Task: estimate the DFT (PBEsol) result for BaCdCO3F2 (space group P6_3/m).
Answer: static dielectric constant ε_0 27

Task: estimate the r²SCAN+D3(BJ)-ATM result for Li2Ga2S3Se (space group C2).
Answer: static dielectric constant ε_0 7

Q: What does DFT (PBEsol) give for Fr2KInH2F4 (space group I4/mmm)?
A: The static dielectric constant ε_0 is 10.

Q: What does DFT (PBEsol) give for calcium arsenide (space group P-3m1) (remark: doubtful)?
A: The static dielectric constant ε_0 is 17.

Task: estimate the DFT (PBEsol) result for MgZn3STe3 (space group R3m) (remark: doubtful).
Answer: static dielectric constant ε_0 11

Task: estimate the DFT (PBEsol) result for Sc2InYN4 (space group R-3m).
Answer: static dielectric constant ε_0 52

Q: What does DFT (r2SCAN) give for Zr2Ta3Nb3O12 (space group P1)?
A: The static dielectric constant ε_0 is 14.

Task: estimate the DFT (PBEsol) result for HfSi2GeO8 (space group Cmmm).
Answer: static dielectric constant ε_0 19

Task: estimate the DFT (r2SCAN) result for LiTlS (space group P3m1) (+3.38% shear, axes [0001] and [1-100]).
Answer: static dielectric constant ε_0 13

Q: What does DFT (PBEsol) give for SrCa2S3 (space group P-3m1)?
A: The static dielectric constant ε_0 is 12.

Q: What does DFT (r2SCAN) give for Ba3As2P4N8O6 (space group P-1) (+1.2% axial strain in the [001] direction)?
A: The static dielectric constant ε_0 is 11.

Q: What does DFT (r2SCAN) give for Sr2OsO6 (space group P-3)?
A: The static dielectric constant ε_0 is 26.

Q: What does DFT-LDA give for CaSnF6 (space group P312) (external pressure of 4 GPa)?
A: The static dielectric constant ε_0 is 7.

Q: What does DFT (PBEsol) give for Mg3CdTe3S (space group R3m)?
A: The static dielectric constant ε_0 is 9.

Task: estimate the DFT (r2SCAN) result for MgMoN2 (space group P63/mmc) (+2% uniaxial strain along [0001]).
Answer: static dielectric constant ε_0 16

Task: estimate the DFT (PBEsol) result for InAl3P4 (space group Pmm2).
Answer: static dielectric constant ε_0 11

Task: estimate the DFT (r2SCAN) result for strontium magnesium fluoride (space group I4_1/a).
Answer: static dielectric constant ε_0 10

Task: estimate the DFT (r2SCAN) result for AgNa2LaI6 (space group R3).
Answer: static dielectric constant ε_0 10

Task: estimate the DFT (r2SCAN) result for Mg2Zn2Se3S (space group Pc).
Answer: static dielectric constant ε_0 8

Q: What does DFT (r2SCAN) give for K2InBiIBr5 (space group P1)?
A: The static dielectric constant ε_0 is 18.

Q: What does DFT (PBEsol) give for K2SiGeH6 (space group Pm)?
A: The static dielectric constant ε_0 is 8.

Q: What does r²SCAN+D3(BJ)-ATM give for Sr6Bi3I2Br (space group C2/m)?
A: The static dielectric constant ε_0 is 13.

Task: estimate the DFT (r2SCAN) result for NaCd2InS4 (space group I-42m).
Answer: static dielectric constant ε_0 8

Task: estimate the DFT (r2SCAN) result for digallium pentatelluride (space group I4/m) (under uniaxial strain of +2.4% in the [001] direction, other dimensions fixed).
Answer: static dielectric constant ε_0 22

Task: estimate the r²SCAN+D3(BJ)-ATM result for FrAgCu2TeSe (space group Cm) (1/1 SL).
Answer: static dielectric constant ε_0 7

Task: estimate the DFT (PBEsol) result for KLi2Sb (space group Pmmn) (remark: doubtful).
Answer: static dielectric constant ε_0 11

Q: What does DFT (PBEsol) give for Cu2InBSe4 (space group I-4) (remark: doubtful)?
A: The static dielectric constant ε_0 is 14.

Task: estimate the DFT (r2SCAN) result for Sr2TaNbF14 (space group Pm) (+1.5% biaxial strain parallel to (001)).
Answer: static dielectric constant ε_0 9

Task: estimate the DFT (PBEsol) result for LiTaIrGa (space group F-43m).
Answer: static dielectric constant ε_0 31

Q: What does DFT (r2SCAN) give for YSbS3 (space group P2_1/m) (remark: doubtful)?
A: The static dielectric constant ε_0 is 27.

Task: estimate the r²SCAN+D3(BJ)-ATM result for SrSiTeO6 (space group P-6c2).
Answer: static dielectric constant ε_0 8

Task: estimate the DFT (r2SCAN) result for RbAcTe2 (space group P6_3/mmc).
Answer: static dielectric constant ε_0 11